Simulation summary

GaSe, doped with 10^16.5 cm⁻³ Zn, grown at 900 °C with anion share 0; VASP (PBEsol with hybrid band edges); log₁₀ of the charge carried by compensating defects in e per cm³: 17.56; supersaturation (μ − μ_sat): -0.969 eV
CsCo2P2 [I4/mmm]; r2SCAN+rVV10; crystallographic density Dx: 5.38 g cm⁻³; energy relative to competing phases: -76 meV atom⁻¹; atomization energy per atom: 4.16 eV atom⁻¹; DOS at EF: 0.33 per eV per atom